Calculated properties

formula; symmetry; case; theory; DOS near EF (about ±0.4 eV) [states/eV per atom]
Ni2AuSn2; P3m1, trigonal; neutral Ni-on-Au antisite defect (Ni_Au), 30-atom cell; DFT-HSE06; 0.309